Within HSE, a neutral Zn-on-Sb antisite (5-fold site) in Ti2ZnSb3 in P-4m2 (24-atom cell, chemical potentials of the pure elements) (remark: doubtful: it includes the strain energy of another functional's geometry) is found to have a formation energy of 1.65 eV.